DFT-r2SCAN predicts that largely disordered SrW on amorphous HfO2 (remark: a learned potential made the glass) has a workfunction of the detached gate metal of 2.761 eV and an unrelaxed Wad of 3.271 J m⁻². DFT-r2SCAN predicts that the a-ZrO₂–crystalline cadmium interface (remark: a learned potential made the glass) has a workfunction of the detached gate metal of 4.040 eV and an unrelaxed Wad of 0.343 J m⁻². DFT-r2SCAN predicts that the a-HfO₂–Co₃Ca interface (remark: a learned potential made the glass) has a workfunction of the detached gate metal of 2.843 eV and an unrelaxed Wad of 2.517 J m⁻². DFT-r2SCAN predicts that Ru3Ag on amorphous HfO2 (remark: a learned potential made the glass) has a workfunction of the detached gate metal of 4.196 eV and an unrelaxed Wad of 1.164 J m⁻². DFT-r2SCAN predicts that the a-ZrO₂–largely disordered AuTl interface, interfacial oxygen 4.5 nm⁻² (remark: a learned potential made the glass) has a workfunction of the detached gate metal of 4.555 eV. DFT-r2SCAN predicts that the a-HfO₂–crystalline platinum interface, interfacial oxygen 7 nm⁻² (remark: a learned potential made the glass) has a workfunction of the detached gate metal of 6.605 eV and an unrelaxed Wad of 1.774 J m⁻². DFT-r2SCAN gives the a-ZrO₂–Ru₃Ta interface (remark: a learned potential made the glass) a workfunction of the detached gate metal of 4.310 eV and an unrelaxed Wad of 2.646 J m⁻². DFT-r2SCAN gives the a-Al₂O₃–crystalline Ta₃Ru interface (remark: a learned potential made the glass) a workfunction of the detached gate metal of 4.641 eV and an unrelaxed Wad of 3.043 J m⁻². DFT-r2SCAN gives the a-ZrO₂–largely disordered ScY interface, interfacial oxygen 2 nm⁻² (remark: a learned potential made the glass) a workfunction of the detached gate metal of 3.106 eV and an unrelaxed Wad of 5.335 J m⁻². DFT-r2SCAN predicts that crystalline Au3Ru on amorphous Al2O3 with 2 O/nm² between them (remark: a learned potential made the glass) has a workfunction of the detached gate metal of 5.581 eV and an unrelaxed Wad of 1.277 J m⁻². DFT-r2SCAN predicts that crystalline Hf3VC4 on amorphous ZrO2 (remark: a learned potential made the glass) has a workfunction of the detached gate metal of 3.525 eV and an unrelaxed Wad of 2.405 J m⁻². DFT-r2SCAN predicts that the a-HfO₂–largely disordered SrTl interface (remark: a learned potential made the glass) has a workfunction of the detached gate metal of 2.662 eV and an unrelaxed Wad of 2.406 J m⁻². DFT-r2SCAN predicts that BiPd on amorphous HfO2 (remark: a learned potential made the glass) has a workfunction of the detached gate metal of 4.108 eV and an unrelaxed Wad of 0.199 J m⁻². DFT-r2SCAN predicts that the a-ZrO₂–crystalline Ni₃W interface, interfacial oxygen 7 nm⁻² (remark: a learned potential made the glass) has a workfunction of the detached gate metal of 6.012 eV and an unrelaxed Wad of 2.877 J m⁻². DFT-r2SCAN predicts that the a-HfO₂–crystalline Hf₃TiN₄ interface, interfacial oxygen 7 nm⁻² (remark: a learned potential made the glass) has a workfunction of the detached gate metal of 5.261 eV. DFT-r2SCAN gives the a-Al₂O₃–Ru₃Pd interface (remark: a learned potential made the glass) a workfunction of the detached gate metal of 4.523 eV and an unrelaxed Wad of 1.316 J m⁻². DFT-r2SCAN gives the a-ZrO₂–crystalline MoTaN₂ interface, interfacial oxygen 7 nm⁻² (remark: a learned potential made the glass) a workfunction of the detached gate metal of 6.736 eV. DFT-r2SCAN predicts that largely disordered Ru3Pb on amorphous Al2O3 with 4.5 O/nm² between them (remark: a learned potential made the glass) has a workfunction of the detached gate metal of 4.717 eV. DFT-r2SCAN gives the a-HfO₂–crystalline niobium carbide interface, interfacial oxygen 2 nm⁻² (remark: a learned potential made the glass) a workfunction of the detached gate metal of 5.479 eV and an unrelaxed Wad of 3.143 J m⁻². DFT-r2SCAN gives the a-HfO₂–crystalline ZrAlC₂ interface, interfacial oxygen 7 nm⁻² (remark: a learned potential made the glass) a workfunction of the detached gate metal of 5.158 eV. DFT-r2SCAN predicts that the a-HfO₂–Ir₃Pb interface (remark: a learned potential made the glass) has a workfunction of the detached gate metal of 4.022 eV and an unrelaxed Wad of 0.388 J m⁻². DFT-r2SCAN predicts that IrNi on amorphous Al2O3 (remark: a learned potential made the glass) has a workfunction of the detached gate metal of 4.717 eV and an unrelaxed Wad of 1.596 J m⁻². DFT-r2SCAN gives largely disordered NiSr on amorphous HfSiO4 with 7 O/nm² between them (remark: a learned potential made the glass) a workfunction of the detached gate metal of 2.557 eV. DFT-r2SCAN gives the a-Al₂O₃–crystalline Nb₃Pb interface, interfacial oxygen 2 nm⁻² (remark: a learned potential made the glass) a workfunction of the detached gate metal of 4.377 eV and an unrelaxed Wad of 1.911 J m⁻². DFT-r2SCAN gives the a-ZrO₂–largely disordered lutetium interface, interfacial oxygen 7 nm⁻² (remark: a learned potential made the glass) a workfunction of the detached gate metal of 3.348 eV. DFT-r2SCAN gives the a-HfO₂–crystalline Ta₃TiC₄ interface, interfacial oxygen 4.5 nm⁻² (remark: a learned potential made the glass) a workfunction of the detached gate metal of 7.027 eV. DFT-r2SCAN predicts that the a-HfO₂–PtZr interface (remark: a learned potential made the glass) has a workfunction of the detached gate metal of 3.498 eV and an unrelaxed Wad of 3.103 J m⁻². DFT-r2SCAN gives the a-Al₂O₃–largely disordered Zr₃Rh interface, interfacial oxygen 4.5 nm⁻² (remark: a learned potential made the glass) a workfunction of the detached gate metal of 3.728 eV. DFT-r2SCAN gives the a-Al₂O₃–Ir₃Si interface (remark: a learned potential made the glass) a workfunction of the detached gate metal of 5.008 eV and an unrelaxed Wad of 1.429 J m⁻². DFT-r2SCAN gives the a-Al₂O₃–Ba₃In interface (remark: a learned potential made the glass) a workfunction of the detached gate metal of 2.325 eV. DFT-r2SCAN gives the a-ZrO₂–Re₃Os interface (remark: a learned potential made the glass) a workfunction of the detached gate metal of 4.694 eV and an unrelaxed Wad of 2.661 J m⁻². DFT-r2SCAN predicts that the a-Al₂O₃–crystalline Ir₃V interface, interfacial oxygen 7 nm⁻² (remark: a learned potential made the glass) has a workfunction of the detached gate metal of 5.845 eV and an unrelaxed Wad of 2.252 J m⁻².